DFT results

compound	space group	functional	remark	top zone-centre optical mode [cm-1]
orthorhombic Fe2NiSn3	No. 65	hybrid DFT (HSE06)	without LO-TO splitting	253
PdCuAsO	P4/nmm	SevenNet-l3i5 (machine-learned potential)	without LO-TO splitting	398
tetragonal Fe4Ni3	No. 139	EAM (force field)	doubtful: it relaxed to a cell whose proportions differ from the given one's by over 8%; without LO-TO splitting	270
trigonal Au2In2Ni	No. 164	PET-OMat-S (machine-learned potential)	without LO-TO splitting	148